First-principles data

Tl$_{2}$PdHgCl$_{6}$ (space group C2/m) (shear strain of +4.5% between the [001] and [010] directions) was studied in PBEsol, where its computed E$_{g}$^dir equals 1.495 eV.

Within rev-vdW-DF2, CdZn3Se2STe (space group Cm) is found to have a computed E$_{g}$^dir of 0.623 eV.

Pb$_{3}$Sn$_{2}$S$_{4}$Se (space group R3m) (biaxial ε$_{∥}$ = -1.6%, (0001) plane) was studied in HISS, where its computed E$_{g}$^dir equals 0.375 eV.

Within ωB97X, ZnZrF6 (space group R-3) (-1.6% uniaxial strain along [0001]) is found to have a computed E$_{g}$^dir of 14.16 eV.

sphalerite zinc selenide (uniaxially strained by -3% along [001]) was studied in HSE06, where its computed E$_{g}$^dir equals 2.356 eV. Experiment gives unstrained ZnSe (F-43m) a band gap of 2.8 eV (bulk).

hexagonal zinc sulphide (shear strain of +2.25% between the [1-100] and [0001] directions) was studied in HSE06, where its computed E$_{g}$^dir equals 3.322 eV, its ΔE vs. the undeformed cell equals 0.909 meV atom⁻¹ and its shear stress equals 0.651 GPa. Experiment gives unstrained ZnS (2H, P63mc) a band gap of 3.91 eV (2 K, gap at Gamma).

Within HSE06, Rb$_{2}$NaGaI$_{4}$ (space group P2/m) (using the K$_{2}$NaGaI$_{4}$ cell parameters) is found to have a computed E$_{g}$^dir of 3.835 eV.

Within HSE06, AlBNAs (space group R3m) ((11-20) in-plane biaxial strain of -3%, no out-of-plane cell relaxation) is found to have a computed E$_{g}$^dir of 1.679 eV.

Within DSH, AgNCO (space group P2$_{1}$/m) is found to have a computed E$_{g}$^dir of 5.870 eV.

Within r²SCAN0, Ga$_{5}$AlP$_{6}$ (space group C222) is found to have a computed E$_{g}$^dir of 3.086 eV.

Within HSE06, HfSnO$_{4}$ (space group Cmmm) ((100) in-plane biaxial strain of -2.25%, no out-of-plane cell relaxation) is found to have a computed E$_{g}$^dir of 4.450 eV.

CuIn$_{3}$P$_{2}$Se$_{2}$ (space group P-4m2) was studied in HSE06, where its computed E$_{g}$^dir equals 0.866 eV.